## unsupported (001) nanosheet comprising 4 cationic layers of orthorhombic Pca21-Hf0.5Zr0.5O2, P ∥ c, alternating Hf/Zr planes, 2 H2O(ads) per face and 1 H⁺ moved (P+ face → P− face) per 26 Å²
LDA on r2SCAN+rVV10 geometries results
remark: not checked against measurements
surface energy (mean of both faces, relative to the crystal and free H2O at 0 K): -0.62 J/m2
energy relative to the bulk monoclinic (P21/c) phase and free H2O at 0 K: -210.3 meV per cation
energy of the crystal that it was cut from relative to the bulk monoclinic (P21/c) phase: 43.9 meV per cation

## a free-standing (112) film of 8 cation layers cut from tetragonal (P42/nmc) HfO2, indexed on a 3.6 × 3.6 × 5.2 Å cell, with 3 HF taken up on each face per 36 Å² cell
LDA on r2SCAN+rVV10 geometries results
remark: not checked against measurements; it may have no barrier to the lower form; only metastable
surface energy (mean of both faces, relative to the crystal and free HF at 0 K): -1.13 J/m2
energy relative to the bulk monoclinic (P21/c) phase and free HF at 0 K: -205.1 meV per cation
energy change from the bare film (per HF taken up, negative if favorable): -2.299 eV

## Pbcn ZrO2 (001) slab in vacuum (6 cation layers), indexing cell 5.0 Å × 5.6 Å × 5.2 Å, H2O uptake of 1 per 28 Å² per side
LDA on r2SCAN+rVV10 geometries results
remark: the same calculation in r2SCAN+rVV10 missed its lab check; the Pbcn crystal isn't quite a minimum; it may have no barrier to the lower form; only metastable
surface energy (mean of both faces, relative to the crystal and free H2O at 0 K): 0.66 J/m2